r2SCAN+rVV10 on rev-vdW-DF2 geometries predicts that an ordered monolayer of the thiol C12H26S (R-SH → RS* + ½ H2, R = dodecyl) on pristine Ta(110) (remark: not checked against measurements; a small difference, which magnifies errors) has a reaction energy per added molecule (on going from 3.72 to 4.35 per nm², negative if favourable) of -3.5 eV and a reaction energy per added molecule (on going from 4.35 to 5.21 per nm², negative if favourable) of -2.9 eV.
ωB97M-V//r2SCAN+rVV10 predicts that an inhibitor layer of butanethiol (bound by BuSH → C4H9S* + H*, opening a bond of the surface) on dried non-crystalline SiO<sub>2</sub> featuring exposed, strained Si sites and free OH groups at an areal density of 1.4 nm⁻² (slab cell with a surface area of 1.45 nm²) (remark: r2SCAN+rVV10 missed its lab check on layers' densities and losses; one more molecule would fit; one patch of a glass that a learned potential made; sensitive to the site; the slab has a lower form) has a reaction energy per added molecule (from 0 to 0.7 per nm²) of -2.71 eV and a reaction energy per added molecule (from 0.7 to 1.4 per nm²) of -1.30 eV.
RPBE//r2SCAN+rVV10 gives an inhibitor layer of 1-hexyne (bound by BuCCH → C6H9* + ½ H2) on bare Ru(0001) surface (slab cell with a surface area of 1.57 nm²) (remark: r2SCAN+rVV10 missed its lab check on layers' densities and losses) a reaction energy per added molecule (from 4.4 to 5.1 per nm²) of 0.24 eV, a reaction energy per added molecule (from 5.1 to 5.7 per nm²) of 0.29 eV, a reaction energy per added molecule (from 5.7 to 6.3 per nm²) of 1.18 eV and a reaction energy per added molecule (from 6.3 to 7 per nm²) of 5.13 eV.
r2SCAN+rVV10 predicts that an inhibitor layer of butanal (bound by butanal → C4H8O*) on model native oxide of Cu: Cu<sub>2</sub>O(100), bridging OH coverage 5.6 per nm² (slab cell with a surface area of 1.43 nm²) (remark: this method missed its lab check on layers' densities and losses; sensitive to the site; this layer may not form) has a reaction energy per added molecule (from 0 to 0.7 per nm²) of -0.27 eV, a reaction energy per added molecule (from 0.7 to 1.4 per nm²) of -0.60 eV, a reaction energy per added molecule (from 1.4 to 2.1 per nm²) of -0.47 eV, a reaction energy per added molecule (from 2.1 to 2.8 per nm²) of -1.05 eV, a reaction energy per added molecule (from 2.8 to 3.5 per nm²) of -0.55 eV and a reaction energy per added molecule (from 3.5 to 4.2 per nm²) of -0.69 eV.